Computed values

MoS2, recoiling S atom, 2H polytype, bonded to 3 Mo, 150-atom cell at 0 K, at r2SCAN+rVV10's lattice, kicked along [0.7 0.3 -1 0.48], 31° from pointing at a bonded neighbour, on a line that passes 0.8 Å from the S atom 4.4 Å ahead by r2SCAN molecular dynamics => farthest excursion of the struck atom (after a recoil of 6.91 eV) 0.79 Å, farthest excursion of the struck atom (after a recoil of 11.9 eV) 1.01 Å, farthest excursion of the struck atom (after a recoil of 20.6 eV) 2.25 Å, farthest excursion of the struck atom (after a recoil of 24.8 eV) 2.22 Å, farthest excursion of the struck atom (after a recoil of 29.7 eV) 2.51 Å, farthest excursion of the struck atom (after a recoil of 35.7 eV) 2.85 Å